Calculated properties

ZrFeRhTl (F-43m) by DFT-r2SCAN -> elastic stiffness c44 93.68 GPa, ν (Hill average) 0.301, speed of sound (longitudinal, polycrystalline) 4.945 km s⁻¹, S-wave velocity of the polycrystalline material 2.640 km s⁻¹, θD^el 345.5 K
Hf6C (P-31m) by PET-OMAD-S (machine-learned potential) -> elastic stiffness c44 57.20 GPa, ν (Hill average) 0.273, speed of sound (longitudinal, polycrystalline) 3.725 km s⁻¹, S-wave velocity of the polycrystalline material 2.081 km s⁻¹, θD^el 256.4 K
La4Ag2CdGa (R-3m) by PET-OMat-S (machine-learned potential) -> elastic stiffness c44 9.75 GPa, ν (Hill average) 0.370, speed of sound (longitudinal, polycrystalline) 3.072 km s⁻¹, S-wave velocity of the polycrystalline material 1.394 km s⁻¹, θD^el 153.2 K
RhCo3Al4 (P4/mmm) by MACE-MPA-0 (machine-learned potential) -> elastic stiffness c44 129.4 GPa, ν (Hill average) 0.258, speed of sound (longitudinal, polycrystalline) 7.151 km s⁻¹, S-wave velocity of the polycrystalline material 4.084 km s⁻¹, θD^el 588.7 K
LuOs2Ge2 (I4/mmm) by MACE-MPA-0 (machine-learned potential) -> elastic stiffness c44 25.21 GPa, ν (Hill average) 0.380, speed of sound (longitudinal, polycrystalline) 4.082 km s⁻¹, S-wave velocity of the polycrystalline material 1.793 km s⁻¹, θD^el 231.1 K
NbMoN2 (P-3m1) by PET-OMat-S (machine-learned potential) -> elastic stiffness c44 241.6 GPa, ν (Hill average) 0.249, speed of sound (longitudinal, polycrystalline) 8.223 km s⁻¹, S-wave velocity of the polycrystalline material 4.754 km s⁻¹, θD^el 716.0 K
Cd3Be5Se4Te4 (R3m) by PET-OMat-S (machine-learned potential) -> elastic stiffness c44 22.57 GPa, ν (Hill average) 0.288, speed of sound (longitudinal, polycrystalline) 3.966 km s⁻¹, S-wave velocity of the polycrystalline material 2.165 km s⁻¹, θD^el 247.4 K
Cd3Zn4S3Te4 (R3m) by PET-OMat-S (machine-learned potential) -> elastic stiffness c44 15.67 GPa, ν (Hill average) 0.324, speed of sound (longitudinal, polycrystalline) 3.638 km s⁻¹, S-wave velocity of the polycrystalline material 1.857 km s⁻¹, θD^el 203.8 K
Ca2AuP (R3m) by PET-OMat-S (machine-learned potential) -> elastic stiffness c44 13.01 GPa, ν (Hill average) 0.331, speed of sound (longitudinal, polycrystalline) 3.481 km s⁻¹, S-wave velocity of the polycrystalline material 1.750 km s⁻¹, θD^el 193.7 K
K2HgSnSe4 (I-42m) by SevenNet-l3i5 (machine-learned potential) -> elastic stiffness c44 3.50 GPa, ν (Hill average) 0.326, speed of sound (longitudinal, polycrystalline) 2.306 km s⁻¹, S-wave velocity of the polycrystalline material 1.172 km s⁻¹, θD^el 125.4 K
MoFeIrSn (R3m) by PET-OMat-S (machine-learned potential) -> elastic stiffness c44 60.72 GPa, highest phonon frequency at q = 0 for the cell used in the calculation 221.9 1/cm, ν (Hill average) 0.335, speed of sound (longitudinal, polycrystalline) 4.804 km s⁻¹, S-wave velocity of the polycrystalline material 2.394 km s⁻¹, θD^el 319.3 K
Ti4CuAl5 (P4/mmm) by EAM (force field) -> elastic stiffness c44 31.21 GPa, ν (Hill average) 0.345, speed of sound (longitudinal, polycrystalline) 5.320 km s⁻¹, S-wave velocity of the polycrystalline material 2.590 km s⁻¹, θD^el 337.9 K
In4SnC2Se (P-6m2) by PET-OMat-S (machine-learned potential) -> elastic stiffness c44 20.66 GPa, ν (Hill average) 0.298, speed of sound (longitudinal, polycrystalline) 3.968 km s⁻¹, S-wave velocity of the polycrystalline material 2.127 km s⁻¹, θD^el 261.6 K
Sr2Li2CoO2Se2 (I4/mmm) by SevenNet-l3i5 (machine-learned potential) (remark: doubtful: it relaxed to a cell whose proportions differ from the given one's by over 8%) -> elastic stiffness c44 32.88 GPa, ν (Hill average) 0.281, speed of sound (longitudinal, polycrystalline) 4.864 km s⁻¹, S-wave velocity of the polycrystalline material 2.682 km s⁻¹, θD^el 342.4 K
HfCr3N2 (P4mm) by PET-OMat-S (machine-learned potential) -> elastic stiffness c44 89.45 GPa, ν (Hill average) 0.266, speed of sound (longitudinal, polycrystalline) 6.415 km s⁻¹, S-wave velocity of the polycrystalline material 3.621 km s⁻¹, θD^el 538.5 K
Fe3ZnCd2 (P4/mmm) by DFT-PBEsol -> elastic stiffness c44 83.68 GPa, ν (Hill average) 0.310, speed of sound (longitudinal, polycrystalline) 4.837 km s⁻¹, S-wave velocity of the polycrystalline material 2.537 km s⁻¹, θD^el 349.7 K
Sc4Ru (R-3m) by SevenNet-0 (machine-learned potential) -> elastic stiffness c44 8.70 GPa, ν (Hill average) 0.409, speed of sound (longitudinal, polycrystalline) 4.446 km s⁻¹, S-wave velocity of the polycrystalline material 1.742 km s⁻¹, θD^el 212.7 K
Ba3Ga3Si2SbO14 (P321) by MACE-MPA-0+D3(BJ) (machine-learned potential) -> elastic stiffness c44 54.69 GPa, ν (Hill average) 0.298, speed of sound (longitudinal, polycrystalline) 5.518 km s⁻¹, S-wave velocity of the polycrystalline material 2.959 km s⁻¹, θD^el 404.4 K
K3SeF (Pm-3m) by PBEsol+D3(BJ) -> elastic stiffness c44 13.57 GPa, ν (Hill average) 0.241, speed of sound (longitudinal, polycrystalline) 4.298 km s⁻¹, S-wave velocity of the polycrystalline material 2.510 km s⁻¹, θD^el 285.4 K
Hf4MoIr3 (I4/mmm) by PET-OMat-S (machine-learned potential) -> elastic stiffness c44 75.52 GPa, ν (Hill average) 0.337, speed of sound (longitudinal, polycrystalline) 4.244 km s⁻¹, S-wave velocity of the polycrystalline material 2.104 km s⁻¹, θD^el 270.3 K
CdGaAsSe (R3m) by DFT-PBEsol -> elastic stiffness c44 23.12 GPa, ν (Hill average) 0.302, speed of sound (longitudinal, polycrystalline) 4.137 km s⁻¹, S-wave velocity of the polycrystalline material 2.203 km s⁻¹, θD^el 249.9 K
Ca2Pd3AgGa4 (P-4m2) by PET-OMAD-S (machine-learned potential) -> elastic stiffness c44 27.38 GPa, ν (Hill average) 0.402, speed of sound (longitudinal, polycrystalline) 3.982 km s⁻¹, S-wave velocity of the polycrystalline material 1.616 km s⁻¹, θD^el 204.9 K
WPt3 (R-3m) by EAM (force field) -> elastic stiffness c44 34.62 GPa, ν (Hill average) 0.408, speed of sound (longitudinal, polycrystalline) 3.657 km s⁻¹, S-wave velocity of the polycrystalline material 1.442 km s⁻¹, θD^el 195.2 K
MgLa2Zn3 (P4/mmm) by SevenNet-0 (machine-learned potential) -> elastic stiffness c44 14.64 GPa, ν (Hill average) 0.355, speed of sound (longitudinal, polycrystalline) 3.139 km s⁻¹, S-wave velocity of the polycrystalline material 1.486 km s⁻¹, θD^el 173.5 K